Calculated properties

When the N–P complex (NO–PSi) in zircon-type HfSiO4 (charge +1, spin 1/2, about Cs symmetry, nucleus: Si with 4 O at 1.62 to 1.63 Å, 4.05 Å from the atom with the most spin) is calculated with hybrid DFT (HSE06), the Voronoi spin population of the atom is 0.000 electrons.

When the Ga–vacancy complex (GaSi–VSi) in zinc blende Si0.5Ge0.5 (space group F-43m) (an ordered alloy, charge 0, spin 1/2, about C1 symmetry, nucleus: Ge with 2 Si at 2.43 to 2.45 Å and 1 Ga at 2.56 Å, 3.63 Å from the atom with the most spin) is calculated with PBEsol on HSE06 geometries, the Voronoi spin population of the atom is 0.050 electrons.

We ran r²SCAN on HSE06 geometries on the C–Sc complex (CO–ScZr) in monoclinic ZrO2 (charge +1, spin 1, on the O site with 3 Zr at a mean 2.09 Å, about C1 symmetry, nucleus: Sc with 6 O at 2.03 to 2.22 Å and 1 C at 2.37 Å, part of the defect, 2.37 Å from the atom with the most spin) and found that its Voronoi spin population of the atom is 0.080 electrons.

We ran r²SCAN on HSE06 geometries on Ba on Hf's site next to a vacancy of O in monoclinic HfO2 (space group P21/c) (charge -1, spin 1/2, on the O site with 3 Hf at a mean 2.08 Å, about C1 symmetry, nucleus: Hf with 6 O at 2.07 to 2.19 Å, with the most spin) and found that its Voronoi spin population of the atom is 0.292 electrons.

We ran DD-PBE0 on HSE06 geometries on the Bi–Zn complex (BiSi–ZnSi) in diamond cubic Si (charge 0, spin 1/2, about Cs symmetry, nucleus: Si with 1 Zn at 2.33 Å and 3 Si at 2.33 to 2.35 Å, 4.03 Å from the atom with the most spin, mean of 2 alike) (remark: probably depends on the cell's size) and found that its Voronoi spin population of the atom is 0.037 electrons.

We ran r²SCAN on HSE06 geometries on a substitutional Pt impurity (PtC) in diamond (C) (charge -2, spin 1, about C3v symmetry, nucleus: C with 4 C at 1.51 to 1.55 Å, 4.01 Å from the atom with the most spin, mean of 3 alike) (remark: the ground state is unsure) and found that its Voronoi spin population of the atom is 0.015 electrons.

We ran DD-PBE0 on HSE06 geometries on Au incorporated on the Ga sublattice (AuGa) in zinc blende GaP (charge +1, spin 3/2, about Td symmetry, nucleus: Au with 4 P at 2.42 Å, part of the defect and with the most spin) (remark: the ground state is unsure) and found that its Voronoi spin population of the atom is 0.468 electrons.

When Cl on C's site next to Ga on Si's site in 4H-SiC (space group P63mc) (4H polytype, charge -1, spin 1/2, on the hexagonal site of C and the hexagonal site of Si, about C1 symmetry, nucleus: Si with 4 C at 1.88 to 1.89 Å and 1 Si at 2.64 Å, 2.64 Å from the atom with the most spin) is calculated with PBEsol on HSE06 geometries, the Voronoi spin population of the atom is 0.048 electrons.

We ran r²SCAN on HSE06 geometries on Os incorporated on the Ti sublattice (OsTi) in rutile (TiO2) (charge +1, spin 3/2, about D2h symmetry, nucleus: O with 3 Ti at 1.89 to 2.01 Å, 4.61 Å from the atom with the most spin, mean of 4 alike) and found that its Voronoi spin population of the atom is 0.002 electrons.

When the Sn–vacancy complex (SnGa–VN) in wurtzite GaN (charge +1, spin 1/2, about C1 symmetry, nucleus: Sn with 3 N at 2.10 to 2.13 Å, part of the defect, 3.04 Å from the atom with the most spin) is calculated with hybrid DFT (HSE06), the Voronoi spin population of the atom is 0.125 electrons, the s-orbital spin population in the atom's PAW sphere is 0.025 electrons, the local p-channel spin population (PAW-sphere projection) is 0.032 electrons, the d-projected spin magnetization within the atom's PAW sphere is 0.029 electrons and the f-projected spin magnetization within the atom's PAW sphere is 0.003 electrons.

We ran DD-PBE0 on HSE06 geometries on Cr on Sn's site in rutile SnO2 (space group P42/mnm) (charge +2, spin 1, about C2v symmetry, nucleus: Sn with 6 O at 2.02 to 2.24 Å, 3.58 Å from the atom with the most spin, mean of 2 alike) and found that its Voronoi spin population of the atom is 0.001 electrons.

We ran hybrid DFT (HSE06) on vanadium incorporated on the Si sublattice in β-Si3N4 (charge 0, spin 1/2, about Cs symmetry, nucleus: Si with 4 N at 1.71 to 1.74 Å, 3.01 Å from the atom with the most spin) and found that its Voronoi spin population of the atom is 0.005 electrons, its s-orbital spin population in the atom's PAW sphere is 0.003 electrons, its local p-channel spin population (PAW-sphere projection) is 0.004 electrons and its d-projected spin magnetization within the atom's PAW sphere is 0.001 electrons.

When Cr incorporated on the Si sublattice (CrSi) in sinoite (Si2N2O) (charge +1, spin 1/2, about C1 symmetry, nucleus: Si with 1 O at 1.61 Å and 3 N at 1.71 to 1.76 Å, 3.07 Å from the atom with the most spin) is calculated with PBEsol on HSE06 geometries, the Voronoi spin population of the atom is 0.005 electrons.

We ran DD-PBE0 on HSE06 geometries on the N–P complex (NP–PIn) in ZB InP (charge +1, spin 1/2, about C3v symmetry, nucleus: P with 4 In at 2.55 to 2.56 Å, 3.71 Å from the atom with the most spin, mean of 3 alike) (remark: this charge is never the stable one) and found that its Voronoi spin population of the atom is 0.026 electrons.

When the Ca–Fe complex (CaGa–FeGa) in β-Ga2O3 (charge -1, spin 5/2, on the Ga site with 6 O at a mean 2.00 Å and the Ga site with 6 O at a mean 2.00 Å, about C1 symmetry, nucleus: Fe with 6 O at 1.88 to 2.13 Å, part of the defect and with the most spin) is calculated with DD-PBE0 on HSE06 geometries, the Voronoi spin population of the atom is 4.299 electrons.

When the Al–F complex (AlHf–FO) in ordered Hf0.5Zr0.5O2 (space group Pc) (polar orthorhombic phase, Hf and Zr in alternate (001) planes, charge -1, spin 1/2, on the O site with 2 Hf and 1 Zr at a mean 2.11 Å, about C1 symmetry, nucleus: Zr with 7 O at 2.07 to 2.26 Å, 3.52 Å from the atom with the most spin) is calculated with hybrid DFT (HSE06), the Voronoi spin population of the atom is 0.021 electrons, the s-orbital spin population in the atom's PAW sphere is 0.005 electrons and the d-projected spin magnetization within the atom's PAW sphere is 0.016 electrons.